DFT results

compound & space group & system & functional & remark & result \\
\hline
Bi5Ge2O12 & C2/m & - & hybrid DFT (HSE06) & - & calculated E$_{gap}$ 0.77 eV \\
BeAlSiO4(OH) & P21/c & at 300 K & DFT (r2SCAN) & - & phonon frequency at 90% of cumulative κ$_{lat}$ (grain size 100 nm) 339 1/cm \\
BaPd$_2$F$_{11}$ & #140 & - & DFT (r2SCAN) & - & spin-wave stiffness constant D 176 meV Å²; exchange stiffness constant 0.30 pJ/m \\
Cr$_2$CoB$_2$ & #127 & - & r2SCAN with spin–orbit coupling & - & MCA constant -0.33 MJ/m³; anisotropy energy E$_{ani}$ -0.031 meV per magnetic atom \\
La3BO3N2 & Pnma & O on N's site, site 4c at 0.23 0.25 0.53, in the growth that favours it most & r2SCAN with HSE06 band edges & further charges may be stable & formation energy ΔE$_f$ with the Fermi level at the center of the bandgap -0.78 eV \\
K$_4$B$_{10}$O$_{15}$(OH)$_4$ & #15 & K self-interstitial (K$_{\mathrm{i}}$), in the growth that favours it most & r2SCAN with HSE06 band edges & - & formation energy ΔE$_f$ with the Fermi level at the center of the bandgap 1.82 eV \\
PbNpOsO$_6$ & #163 & - & r2SCAN+U & - & Os-site V$_{zz}$ -3.79 ×10²¹ V/m²; η of the EFG at Os 0.62; absolute value of the nuclear quadrupole coupling constant of osmium 78.8 MHz; frequency of the uppermost Os NQR line 41.9 MHz \\
AgTi$_2$S$_4$ & #12 & - & DFT (r2SCAN) & - & Curie temperature 23 K; mean-field ordering temperature 46 K; Θ$_{CW}$ 46 K; width of the magnon spectrum 213 meV \\
Sr$_7$Hf(BO$_3$)$_6$ & #148 & Nb-for-Hf substitution (Nb$_{\mathrm{Hf}}$), in the growth that favours it most & r2SCAN with HSE06 band edges & - & formation energy ΔE$_f$ with the Fermi level at the center of the bandgap 0.05 eV \\
cubic NdB$_6$ (111) grown on tetragonal NbAs (001) & - & - & r2SCAN+rVV10 & the work of separation and contact potential missed their lab checks & work of separation (WoS) 1.21 J/m^2; contact potential across the interface -0.31 eV \\
P63mc CdS(11-20) on Pnma BiCuS2(001) & - & - & r2SCAN+rVV10 with HSE06 band edges & this method missed its lab check & conduction band offset (film relative to the substrate) 0.35 eV \\
Ti$_4$NbFe & #12 & - & r2SCAN with spin–orbit coupling & - & MCA constant 0.065 MJ/m³; anisotropy energy E$_{ani}$ 0.038 meV per magnetic atom \\